Calculated properties

Q: What does PBE+D3(BJ) give for Bi2Zn3S2Cl8 (space group C2/m, no. 12) (ε_biax = -1.5% in the (001) plane)?
A: The lattice constant a is 12.20 Å, the lattice constant b is 7.106 Å, the lattice constant c is 9.029 Å, the density is 4.578 g/cm³, the mean distance to the nearest neighbour is 2.541 Å and the shortest distance from Bi to its first shell of neighbours is 2.667 Å.